Simulation summary

crystal & symmetry & system & functional & remark & result \\
\hline
SiHBr adsorbed on Si-terminated NbSi2(10-12) & - & - & r2SCAN+rVV10//rev-vdW-DF2 & the same calculation in rev-vdW-DF2 missed its lab check & formation energy w.r.t. SiH$_{4}$(g) + HBr(g) + H$_{2}$(g) -1.76 eV \\
the gas-phase reaction Cu(OiPr) → Cu + OiPr & - & - & PBE0-D3(BJ) & - & interatomic distance from copper to the oxygen atom of the leaving ligand in the reactant 1.774 Å; total Wiberg-Mayer bond index to the leaving ligand 0.68; relaxed bond force constant k$_{relaxed}$ for the bond that dissociates 278 N/m; QTAIM charge of the leaving ligand in the reactant -0.55 e; D$_{e}$ (frozen fragment geometries) 244 kJ/mol \\
dissociative electron capture by gaseous WF$_{4}$Cl to give WF$_{4}$ + Cl⁻ & - & - & ωB97M-V//ωB97X-D3(BJ) & not checked against measurements & thermochemical threshold at 0 K -0.42 eV \\
diamond cubic Si & Fd-3m & Al on Si's site next to Al on Si's site, charge -1, spin 1/2, about D3d symmetry, nucleus: Si with 4 Si at 2.36 Å, 4.37 Å from the atom with the most spin, mean of 6 alike & r2SCAN on HSE06 geometries & the isotropic part lacks core polarization & isotropic HFCC of ²⁹Si 1.47 MHz; ²⁹Si anisotropic HFCC A$_{aniso}$ (A∥ = A$_{iso}$ + 2A_aniso) -0.21 MHz \\
L12 Ir$_{3}$Ti & Pm-3m, No. 221 & - & r2SCAN & not checked against measurements & (ħω_p)² 35.8 eV² \\
polar Pca2₁ phase of ZrO$_{2}$ with 6.25 cat.% Sc and compensating vacancies on 1.56% of O sites & - & (111) film with ε$_{xx}$ = ε$_{yy}$ = -1% in the film plane, one Zr$_{30}$Sc$_{2}$O$_{63}$ SQS supercell, homogeneous reversal via space group Pbcm, O atoms traversing the cation planes & HSE06 on r2SCAN+rVV10 geometries & not checked against measurements & ferroelectric switching barrier 158.2 meV per formula unit \\
clean copper (111) versus OH-terminated amorphous SiO$_{2}$ (4.1 OH/nm²) & - & initial uptake of bis(cyclopentadienyl)dimethylhafnium after the inhibitor (dimethylamino)trimethylsilane (100 Pa; a layer with a one-molecule gap in each cell wherever it stays), partial pressure of the precursor: 10 Pa & transition-state theory on rev-vdW-DF2//r2SCAN+rVV10 (no better than guessing on published processes) & this method missed its lab check on sticking probabilities; first steps on ideal surfaces, not a film's selectivity; one patch of a glass that a learned potential made; the limits are for a further step that takes 1 s or no time; the slab has a lower form; this approach missed its lab check on selectivity; uptake on Cu(111) may be too high; uptake on SiO2 is rough & lower bound on the base-10 logarithm of the uptake rate on Cu(111) relative to SiO$_{2}$ at 150 °C -1.4; lower bound on the base-10 logarithm of the uptake rate on Cu(111) relative to SiO$_{2}$ at 250 °C -1.3; upper bound on log10 of the uptake-rate ratio, Cu(111) to SiO$_{2}$, at 150 °C 4.2; upper bound on log10 of the uptake-rate ratio, Cu(111) to SiO$_{2}$, at 250 °C 3.5 \\
reaction Rh(C2H4)2(acac)(g) + 19/2 O3(g) → Rh(s) + 2 C2H4(g) + 3 CO2(g) + 2 CO(g) + 19/2 O2(g) + 7/2 H2O(g) & - & acac: acetylacetonate & ωB97M-V with measured sublimation enthalpies & this method missed its lab check & ΔH_298K for the reaction -37.36 eV \\
hafnium (Hf) & P6$_{3}$/mmc, No. 194 & Sn on Hf's site at the I2 stacking fault on (0001) & RPBE on r2SCAN geometries & not checked against measurements & segregation energy at the site closest to the fault plane (negative = bound) -0.416 eV \\
additional F atom in a-WSi$_{2}$ & - & in one cell, at the highest saddle of the easiest endless path, with nearby atoms Si 1.76, Si 1.98, W 2.45 Å away, without zero-point energy & r2SCAN & not checked against measurements; a cell of the glass isn't fully settled; for H in metallic glasses such barriers are mostly above the measured ones; a learned potential made the glass & activation energy of permeability (per atom, from F$_{2}$ gas) -0.09 eV; E$_{a}$,diff 2.05 eV \\
Al$_{2}$SiO$_{5}$ in the amorphous state & - & one triplet O2 molecule, most stable site in a single supercell, center 2.39 Å from the nearest unperturbed host atom, shortest guest–host distance d(O–O) = 2.55 Å & r2SCAN+rVV10 & not checked against measurements; a learned potential made the glass; the search can miss sites where the gas takes an electron or reacts & E$_{sol}$ (vs. free gas, < 0 if bound) 0.44 eV; solution-energy zero-point correction ΔE$_{ZPE}$ 0.05 eV \\
InGaZnO$_{4}$ in the amorphous state & - & O atom (bonded to 1 In, 1 Ga and 2 Zn; 2.72 Å from the defect) at an O vacancy (charge 0; the missing O was bonded to 1 In and 3 Zn; nearest metals In at 1.6 Å, Zn at 1.8 Å, Zn at 2.2 Å, Zn at 2.6 Å and In at 3.2 Å) & HSE06 on r2SCAN geometries & such values missed their lab check; a learned potential made the glass & C_Q (e²qQ/h) of ¹⁷O 1.95 MHz \\
aqueous oxidation of the Si-C bond of Si(OH)3-CH3 (a cluster model of a low-k organosilicate) by peracetic acid & - & 3 extra explicit H2O, [etchant] = 1 M, multistep oxidation pathway & PBE0-D3(BJ)/SMD//B3LYP-D4 & this method missed its lab check & free energy of activation ΔG$_{act}$ (25 °C, max. rise from reactants or any prior minimum) 136.6 kJ/mol; log10 of the reaction rate per bond in 1/s from the Eyring equation at 25 °C with 1 M etchant -11.1 \\
gas-phase reaction H2O + Si(NH2)4 → NH3 + Si(OH)(NH2)3 & - & second reactant: a molecular model of an amino group; surface modeled: silicon nitride & PW6B95-D3(BJ)//ωB97X-D3(BJ) & not checked against measurements & enthalpy barrier at 298 K with respect to the free reactants on the singlet potential energy surface 71.4 kJ/mol \\
Ir(111), with a quarter layer of O in fcc hollows (2×2), after adsorbing 11.8 Cl per nm² & - & periodic surface cell, 1.02 nm² in area & r2SCAN+rVV10 & a rebuilt layer, which a real surface needn't reach; r2SCAN+rVV10's magnetism here may be an artefact & mean Bader charge per added chlorine atom bonded to 1 Ir -0.34 e; average Cl-Ir distance for added Cl with 1 bonded Ir neighbors 2.281 Å \\
gas-phase negative ion formation via e⁻ + CClI$_{3}$ → CI$_{3}$⁻ + Cl & - & - & r2SCAN-D4//ωB97X-D3(BJ) & not checked against measurements & thermochemical threshold at 0 K 0.19 eV \\